Calculated properties

Formula & Space group & Case & Method & Remark & Substitution energy [eV] \\
\hline
ilmenite-type zinc tin trioxide & R-3 & niobium substituting for zinc (Nb$_{\mathrm{Zn}}$), 1 out of 8 & r2SCAN+D3(BJ)-ATM & - & 0.14 \\
cotunnite-type calcium difluoride & - & barium substituting for calcium (Ba$_{\mathrm{Ca}}$), 1 out of 8 & HSE06 hybrid DFT & doubtful: it includes the strain energy of another functional's geometry & 0.55 \\